* rock salt MgO, Au-on-Mg substitution (Au_{Mg}), charge +2, spin 1/2, about D4h symmetry, nucleus: Mg with 6 O at 2.05 to 2.18 Å, 3.04 Å from the atom with the most spin, mean of 8 alike: PBEsol on HSE06 geometries ²⁵Mg quadrupolar coupling constant CQ 2.48 MHz, Voronoi spin population of the atom -0.002 electrons